First-principles data

Crystal	Space group	Case	Functional	Calculated energy gap [eV]
SnCl3Br	Pmn21, orthorhombic	at 4.5 GPa	rVV10	1.85
Sc3Y2GaN6	P-6m2, hexagonal	-	DFT-HSE06	2.25
Ba2ZnGe	Fm-3m, cubic	-	MS2	0.00
V2MoP3	R32, rhombohedral	-	DFT (LDA)	0.00
VF4	P21/c, monoclinic	-	DFT-r2SCAN	1.15
Mg2Cd3ZnO6	C2, monoclinic	-	PBEsol0	3.13
inverse spinel Mg2SnO4	Imma, orthorhombic	-	PBE0	5.20
Pt2B	P63/mmc	+2.25% biaxial strain in the (0001) plane, other dimensions held	DFT-HSE06	0.00
Pd4Si	Cmmm, orthorhombic	-	HSE03	0.00
GaAlN2	P3m1, trigonal	(10-10)-plane biaxial strain: +2.4%, cell clamped out of plane	LC-ωPBE	9.09
Ir2NiAgAl4	Cmmm, orthorhombic	-	DFT-PBEsol	0.00
TaWMo2P4	Amm2	-	TPSS	0.00